{"formula": "the fcc Cu(111) / about 10 Å of melt-quenched W2B / fcc Cu(111) junction", "case": "the lowest in energy of 3 small samples, listed from the bottom up, close-packed rows parallel, the two leads aligned", "xc": "r²SCAN", "remark": "a learned potential made the glass; the film has reacted with the leads", "mean Bader partial charge of W in the interlayer [e]": 0.49, "mean Bader partial charge of B in the interlayer [e]": -0.92}
{"formula": "fcc Ir(111) / melt-quenched W2C (≈ 10 Å) / fcc Ir(111) trilayer", "case": "the lowest in energy of 3 small samples, listed from the bottom up, close-packed rows parallel, the two leads aligned", "xc": "r²SCAN", "remark": "a learned potential made the glass", "mean Bader partial charge of W in the interlayer [e]": 0.85, "mean Bader partial charge of C in the interlayer [e]": -1.39}